First-principles data

At the rev-vdW-DF2 level, the reaction Ru(acac)2(CO)* → Ru(acac)2* + CO* on Ru/Si-terminated CsCl-type RuSi(110) (acac: acetylacetonate) (remark: this method puts whole depositions too far uphill) shows a reaction energy (each species adsorbed separately) of -0.23 eV. At the ωB97M(2)//PBE0-D3(BJ) level, the gas-phase reaction Si(nBu)Cl3 → SiHCl3 + C4H8 (C4H8: 1-butene) (remark: not checked against measurements) shows an activation enthalpy at 298 K (one step) of 322.4 kJ/mol. At the DD-PBE0 level, oxygen interstitial (O_i) in a-In-Ga-Zn-O with In:Ga:Zn = 2:1:2 (at a site where it rests at charge 0 as a peroxide ion, with O bonded to Ga at 1.93 Å, In at 2.32 Å, In at 2.50 Å, and O bonded to Ga at 1.99 Å, Zn at 2.05 Å) (remark: a learned potential made the glass; not checked against measurements, and a related check on crystals missed; a single hole may be bound too weakly; one site in one model; includes a lasting rearrangement of the glass) shows an effective correlation energy U of -0.87 eV. According to r2SCAN-D4//ωB97X-D3(BJ), the gas-phase dissociative electron attachment e⁻ + MoOBr4 → MoOBr3 + Br⁻ (remark: not checked against measurements) has a thermochemical threshold energy at 0 K of -1.68 eV. At the rev-vdW-DF2//r2SCAN+rVV10 level, the reaction O-H* + HfCp(NMe2)3 → O-Hf(C5H5)(NMe2)2* + HNMe2 (HfCp(NMe2)3 = (cyclopentadienyl)tris(dimethylamido)hafnium) at a full inhibitor layer of butylamine (bound by BuNH2 + OH* → C4H10N* + H2O; 4.2 per nm²) on amorphous HfO2 surface with an OH density of 6.7 nm⁻² (A = 1.19 nm² per cell) (remark: not checked against measurements; a surface atom is drawn up, over an unknown barrier; one patch of a glass that a learned potential made; the separated products may be too high) shows a reaction energy (from the separated reactants to the separated products) of 1.81 eV. According to B2GP-PLYP-D3(BJ)//ωB97X-D3(BJ), gaseous Zn(NiPr2) (name: (diisopropylamido)zinc) (remark: not checked against measurements) has a vertical ionization energy of 7.21 eV, a vertical electron affinity of 0.97 eV, an adiabatic electron affinity of 1.24 eV and an anion vertical detachment energy of 1.61 eV. According to DFT-LDA, antipolar orthorhombic Pbca ZrO2 with 3.12% uncompensated O vacancies on the O sites (Zr32O62 supercell, cell shape and volume relaxed to zero stress) (remark: not checked against measurements) has a shortest edge of the pseudocubic cell of 4.987 Å, a middle edge of the pseudocubic cell of 5.009 Å and a longest edge of the pseudocubic cell of 5.212 Å. According to r2SCAN meta-GGA, layered hexagonal (held flat) AlN (clamped to the wurtzite phase's (0001) plane at -3% biaxial strain) (remark: not checked against measurements) has an energy relative to the wurtzite film of 707.1 meV per formula unit. According to LAK on r2SCAN geometries, a Ga atom (neighbours O at 1.82, 1.85 and 1.90 Å; nearest metal Ga at 3.11 Å; 1.86 Å from the defect) with the most spin in its sphere at an O vacancy (charge +1; the missing O was bonded to 1 Ga and 3 Zn; nearest metals Ga at 1.9 Å, Zn at 2.1 Å, Zn at 2.8 Å, Zn at 3.1 Å and Ga at 3.3 Å) in a-InGaZnO4 cooled at a rate of 3 × 10¹² K/s (remark: a learned potential made the glass; it may ionize in a larger cell; this form is never the stable one in HSE06) has a net s spin on the atom (in its PAW sphere) of 0.117 electrons, a net p spin on the atom (in its PAW sphere) of 0.113 electrons and a net d spin on the atom (in its PAW sphere) of -0.001 electrons. At the r2SCAN-D4//ωB97X-D3(BJ) level, the gas-phase dissociative ionization e⁻ + acac → CH3CCHC(O)CH3 + O⁺ + 2 e⁻ (parent molecule: the neutral radical of the acetylacetonato ligand) (remark: not checked against measurements) shows a thermochemical threshold energy at 0 K of 19.16 eV. According to PBE0-D3(BJ)/SMD//B3LYP-D4, the aqueous cleavage of the Si-N bond of Si(NH2)2F-N(SiH3)2 (a cluster model of silicon nitride) by water (helped by H3PO4) (3 further explicit waters, etchant at 1 mol/L, associative path) (remark: this method missed its lab check) has a Gibbs energy of the reactant complex relative to the separated reactants (25 °C) of 19.0 kJ/mol, a Gibbs energy of the first transition state relative to the separated reactants (Si-O forms, 25 °C) of 24.6 kJ/mol, a Gibbs energy of the first intermediate relative to the separated reactants (adduct, 25 °C) of 2.5 kJ/mol, a Gibbs energy of the second intermediate relative to the separated reactants (adduct, 25 °C) of -17.8 kJ/mol, a Gibbs energy of the third transition state relative to the separated reactants (H transfer, 25 °C) of -16.6 kJ/mol and a Gibbs energy of the third intermediate relative to the separated reactants (adduct, 25 °C) of -43.6 kJ/mol. According to transition-state theory on r2SCAN+rVV10, the reaction Mo(cht)(CO)3 → C10H7MoO3* + H* (by C-H scission; Mo(cht)(CO)3 = tricarbonyl(cycloheptatriene)molybdenum) on bare Cu(111) slab (0.88 nm² slab cell, gas phase at 10 Pa) (remark: this method missed its lab check on sticking probabilities; assumes that the H is carried off; crowded by its periodic images; the adsorbed molecule has a nearly broken bond) has a log10 of the net rate per site in s⁻¹, ignoring competing reactions (150 °C) of 4.2, a log10 of the net rate per site in s⁻¹, ignoring competing reactions (250 °C) of 4.1, a log10 of the net rate per site in s⁻¹, ignoring competing reactions (350 °C) of 4.1 and a log10 of the net rate per site in s⁻¹, ignoring competing reactions (450 °C) of 4.0.